First-principles data

r2SCAN+U predicts that ZnNiO3 (R-3) has a bulk modulus of 201 GPa.
r2SCAN gives Ti3MgN4 (Pm-3m) a shear modulus of 207 GPa and a Young's modulus of 495 GPa.
r2SCAN predicts that the (111) surface of TiTaB2 (Pmmm) has a surface energy of 3.11 J/m2.
r2SCAN gives ZnCdBr4 (I41cd) a density of 4.16 g/cm³, an energy above competing phases of 35 meV/atom and a cohesive energy of 2.33 eV/atom.
r2SCAN predicts that Pt2BeS3 (I-4m2) has a volume of 17.3 Å³/atom.
r2SCAN+rVV10 predicts that Sc2NaPS2(01-18) (R-3m) has an ionization energy of 4.40 eV.
r2SCAN predicts that GaPt5Ti5Ge2Si2 (I-4m2) has a formation energy of -0.97 eV/atom.
r2SCAN predicts that Ni5CoSi2 (P4/mmm) has a bulk modulus of 237 GPa.
r2SCAN predicts that Sc2Sr3Si3O12(211) (Ia-3d) (remark: may be polar) has a surface energy of 1.77 J/m2.
r2SCAN predicts that HfScPS2 (P3m1) has a volume of 22.1 Å³/atom.
r2SCAN+rVV10 predicts that SnBa2 (Fm-3m) has a bulk modulus of 21 GPa.
r2SCAN gives CuRu4V2Ge (P4/mmm) a shear modulus of 115 GPa and a Young's modulus of 301 GPa.